Ru(0001)-(2×2) with 0.25 ML of O in hcp sites, I atom (bonded to 3 Ru of the surface) of reacted SiH2I2 (split into HISi (on O and Ru), H (on Ru) and I (on Ru)), coverage 0.99 per nm² | r2SCAN+rVV10 (remark: other products may be lower) | d<sub>min</sub>(I_ads–Ru_surf): 2.73 Å | maximum bond length r<sub>max</sub>(I–Ru_surf): 2.77 Å | height along the surface normal, measured from the adsorbate-free slab's topmost heavy atom: 1.1 Å